When a free pair of neutral silicon and osmium atoms (state: lowest found, energy reference: free atoms) is calculated with scalar-relativistic Hartree-Fock (remark: not checked against measurements), the interaction energy (0.6 Å apart) is 833.7 eV, the interaction energy (0.7 Å apart) is 494.0 eV and the interaction energy (0.8 Å apart) is 305.5 eV.
We ran ωB97M-V//ωB97X-D3(BJ) on the gas-phase dissociation InMe2(dmp)⁻ (rearranged) → InMe2 + dmp⁻ (dmp: 3-dimethylaminopropyl) (remark: not checked against measurements; the ion is at best metastable; a dipole-bound anion wouldn't show in this basis) and found that its dissociation energy at 0 K is 2.84 eV.
When the reaction Si-CH3 + HF → Si-F + CH4 of one molecule with one Si-CH3 bond in a-SiCN:H (39 at.% H, Si36N22C28H54) (at one 1.87 Å Si–C linkage selected for a low-energy saddle point, target Si bonded to 2 N and 2 C, leaving C to 3 H and 1 Si, with Si–C–X angles of 110°, 111° and 113°) is calculated with r²SCAN+rVV10 (remark: the glass is a bond-switching model), the zero-point correction to the energy of the molecule beside the bond before it reacts (relative to the free gas and the empty glass) is 0.06 eV and the zero-point correction to the reaction energy (from the free gas and the empty glass, with the by-product removed to the gas) is 0.05 eV.
We ran LDA on monoclinic (P21/c) ZrO2 with Ba on 3.12% of the cation sites and compensating vacancies on 1.56% of the O sites (clamped to the polar phase's (001) plane at +2% biaxial strain, in its own lowest orientation, one quasi-random Zr31BaO63 cell) (remark: not checked against measurements) and found that its mean static permittivity (at fixed strain) is 19.6, its static permittivity normal to the film (at fixed strain, with its long axis in the film's plane and its twofold axis in the film's plane) is 21.9, its mean optical permittivity is 5.24, its lowest principal static permittivity (at fixed strain) is 16.6, its middle principal static permittivity (at fixed strain) is 20.1 and its highest principal static permittivity (at fixed strain) is 21.9.
We ran r²SCAN+rVV10 on Hf0.25Zr0.75O2 (polar orthorhombic Pca2₁) doped with Gd on 12.5% of the cation sublattice and charge-balanced by vacancies on 3.12% of O sites (stress-free, one Zr21Hf7Gd4O62 SQS, monodomain, 1 = long axis, 3 = polarization direction with fluorite as the nonpolar reference) (remark: not checked against measurements; the polar phase is strongly distorted; a more distorted form of the stress-free polar phase is lower; linear only in small strains) and found that its elastic constant C44 is 54 GPa, its elastic constant C55 is 54 GPa and its elastic constant C66 is 65 GPa.
We ran r²SCAN-D4/SMD//B3LYP-D4 on Si–N bond cleavage in Si(NH2)2F-NHSiH3 (silicon nitride cluster model) via acid hydrolysis with aqueous H3O⁺ (6 additional explicit H₂O, etchant at 1 mol L⁻¹, associative reaction path) (remark: this method missed its lab check; in ωB97M-V/SMD it lies below a neighboring minimum, so is no barrier from that side) and found that its Gibbs energy of the second transition state relative to the separated reactants (2 H transfers, 25 °C) is -31.2 kJ/mol and its Gibbs energy of the fifth transition state relative to the separated reactants (H transfer, 25 °C) is -58.7 kJ/mol.
We ran CCSD(T)//PBE0-D3(BJ) on the gas-phase reaction SiEt(OMe)3 → SiH(OMe)3 + C2H4 (remark: not checked against measurements) and found that its activation enthalpy at 298 K (one step) is 350.4 kJ/mol.
We ran LDA on h-BN-like AlN with 16.7% Sc substitution on the cation sublattice, layers constrained to be planar (0 GPa, Al40Sc8N48 quasirandom supercell, single configuration) (remark: not checked against measurements) and found that its energy relative to the wurtzite phase is 98.0 meV per formula unit.
We ran rev-vdW-DF2 on the elementary step NHN* + * → NH* + N* on Ir(111) (remark: not checked against measurements) and found that its reaction energy (each species adsorbed separately) is -1.25 eV.
We ran HSE06 on migration of the Ge interstitial in β-Si3N4 (space group P63/m) (path: the lowest for long-range travel along one line, charge 0) (remark: not checked against measurements) and found that its migration barrier is 0.07 eV, its migration volume (positive if pressure raises the barrier) is -0.3 Å³, its slope of the migration barrier with tensile biaxial strain in the (001) plane is -8 meV/% and its slope of the migration barrier with tensile strain under uniaxial stress along [100] is -2 meV/%.
When scission of surface-bound CNC(CH2)NC into surface-bound CH2CNC and CN on Ru(0001) predosed with N to 3.9 atoms/nm² (slab cell with a surface area of 1.02 nm²) is calculated with r²SCAN+rVV10//rev-vdW-DF2 (remark: the same calculation in rev-vdW-DF2 missed its lab check on clean surfaces' barriers; the layer rearranges into a higher form than its reference, and a lower one may exist; the search may have missed a lower arrangement of the layer), the activation barrier from the adsorbed reactant is 1.17 eV, the reverse activation barrier from the separately adsorbed products is 1.02 eV and the energy of the transition state less that on the clean surface, both relative to the gas is 1.26 eV.
We ran HSE06-D3(BJ)//r²SCAN+rVV10 with a ωB97M-V cluster correction on the reaction PH3(g) → PH2* + H* (dissociative adsorption) at the two atoms of one dimer (bare Ge and bare Ge) on hydrogen-passivated (2×1) reconstruction of the germanium (001) surface, outside the reaction site (in-plane supercell area 2.56 nm²) (remark: not checked against measurements) and found that its adsorption energy before reaction (negative if bound) is -0.98 eV and its reaction energy (from the separated reactants to the product) is -1.79 eV.
When the second transition state in the aqueous cleavage of the Si-O bond of Si(OH)3-OSn(OH)3 (a cluster model of a silicate of Sn) by HF (3 further explicit waters, etchant at 1 mol/L, associative path; at this point: Si-O breaks) is calculated with B3LYP-D4/C-PCM, the Si-O distance (bond to the leaving group) is 2.284 Å and the magnitude of the imaginary frequency is 139 cm-1.
We ran ωB97M-V//ωB97X-D3(BJ) on the gas-phase release of a singly charged oxygen cation from NbOBr2⁺ to form NbBr2 (remark: not checked against measurements) and found that its dissociation energy at 0 K is 12.43 eV.
When the initial uptake of B2H6 with no inhibitor on bare Si(100), with buckled dimers (p(2×2)) versus methylated amorphous SiO2 (a model of SiOCH), with 2.8 Si-CH3 and 1.4 OH per nm² (precursor at 10 Pa) is calculated with transition-state theory on rev-vdW-DF2//r²SCAN+rVV10 (no better than guessing on published processes) (remark: this method missed its lab check on sticking probabilities; first steps on ideal surfaces, not a film's selectivity; one patch of a glass that a learned potential made; the limits are for a further step that takes 1 s or no time; the slab may have a lower form; this approach missed its lab check on selectivity; uptake on bare Si may be too low), the lower limit of log10 of the uptake rate on bare Si over that on SiOCH (400 °C) is 4.3, the lower limit of log10 of the uptake rate on bare Si over that on SiOCH (500 °C) is 2.1, the lower limit of log10 of the uptake rate on bare Si over that on SiOCH (600 °C) is 0.3, the upper limit of log10 of the uptake rate on bare Si over that on SiOCH (400 °C) is 7.6, the upper limit of log10 of the uptake rate on bare Si over that on SiOCH (500 °C) is 6.5 and the upper limit of log10 of the uptake rate on bare Si over that on SiOCH (600 °C) is 5.7.
When the gas-phase dissociation In(O)Me → InMe + O is calculated with ωB97M-V//ωB97X-D3(BJ) (remark: not checked against measurements), the bond dissociation energy at 0 K is 3.29 eV.